When monoclinic Zn2Cu2Sn3SiP8 in #5 is calculated with WC (remark: doubtful: it includes the strain energy of another functional's geometry), the alloy formation enthalpy from the C2 parent compounds Zn4Sn3SiP8 and Cu4Sn3SiP8 is 12.66 meV atom⁻¹.